First-principles data

Fe3YGe2 (C2/m, #12)
functional: r2SCAN + SOC
magnetic anisotropy field: 0.76 T

La3PtBi (Cmcm)
functional: r2SCAN+rVV10
field gradient Vzz (Pt): 35.3 ×10²¹ V/m²
field gradient's asymmetry (Pt): 0.01
field gradient's asymmetry (Bi): 0.43

L10 PtCr
functional: r2SCAN
field gradient Vzz (Cr): 0.15 ×10²¹ V/m²
quadrupole coupling size (Cr): 0.531 MHz
highest NQR line (Cr): 0.266 MHz
field gradient Vzz (Pt): 1.85 ×10²¹ V/m²
field gradient's asymmetry (Pt): 0.00

HfCe3K4S8 (R-3m, #166)
functional: r2SCAN+rVV10
mean Bader basin volume (K): 20.9 Å³
mean Bader basin volume (Ce): 20.8 Å³
mean Bader basin volume (Hf): 13.4 Å³
mean Bader basin volume (S): 32.7 Å³

RhF3 (R-3c), Cl on F's site
functional: r2SCAN with HSE06 band edges
transition level above valence band (+1/0): 0.09 eV

Pt3Fe (I4/mmm, #139)
functional: r2SCAN + SOC
orbital moments (spins along c, Fe): 0.091 μB
orbital moments (spins along a, Fe): 0.081 μB

cesium hexafluoroiridate(IV) (P-3m1, #164), Mössbauer hyperfine parameters of 193Ir
functional: r2SCAN
quadrupole splitting (Ir): 6.81 mm/s
field gradient Vzz (Ir): 44.2 ×10²¹ V/m²
field gradient's asymmetry (Ir): 0.00

single-layer WSe2/Pb(111) interface
functional: r2SCAN+rVV10
change of vacuum level on adding the sheet: 0.232 eV